compound & system & functional & remark & C_Q(¹¹⁵In) [MHz] & asymmetry parameter η of the electric field gradient tensor \\
\hline
a-InGaZnO$_4$ cooled at a rate of 270 × 10¹² K/s & In atom (with a share of the trapped electrons; neighbours O at 2.16, 2.22, 2.23 and 2.34 Å; nearest metal Zn at 2.61 Å; 1.88 Å from the defect) at an O vacancy holding one H (charge -1; as H on metal; the missing O was bonded to 2 In and 1 Ga; nearest metals Zn at 1.5 Å, In at 1.9 Å, Zn at 2.1 Å, Zn at 2.6 Å and Ga at 3.0 Å) & r²SCAN & such values missed their lab check, which had only other elements; a learned potential made the glass; metals trap two of the electrons, and in HSE06 such forms are almost never as stable as charge +1; includes a lasting rearrangement of the glass & -383 & 0.49 \\